Formula  Space group  System  Functional  Remark  Work function [eV]  observed
ZrTi2Nb6  C2/m  (010) slab, film thickness 9.2 Å  GGA-PBEsol  -  4.5  -
Fe8Si  I4/mmm  (101) slab, film thickness 9.3 Å  r²SCAN  doubtful: this method may have relaxed the cell to another structure than the given one  4.0  -
Bi3SeS3  P21/m  (010) slab, film thickness 3.8 Å  HSE  -  4.6  -
W2SeTe3  Pm  2D form, layer number N = 1  r2SCAN-L  doubtful  4.4  -
Ni  Fm-3m  (311) surface, 11.5 Å film  r²SCAN  -  4.5  Ni (Fm-3m): work function = 5.04 eV
Rh2Ni3  R-3m  (10-11) slab, film thickness 6.7 Å  r²SCAN  doubtful  4.6  -
CaPtGe  P-62m  (10-10) slab, film thickness 6.1 Å  HSE  -  2.5  -
MoRuGe4  P21/m  (100) surface, 18.9 Å film  r²SCAN  -  4.7  -